Simulation summary

At the r²SCAN+U level, trigonal CuAsTeO$_6$ (No. 163) shows a Cu 3d PDOS per atom integrated over occupied states of 9.9, an occupied Cu 3d band center relative to the Fermi level of -0.73 eV, an As 4s PDOS per atom integrated over occupied states of 0.7, an occupied As 4s band center relative to the Fermi level of -11.99 eV, an As 4p PDOS per atom integrated over occupied states of 1.2 and an occupied As 4p band center relative to the Fermi level of -7.83 eV.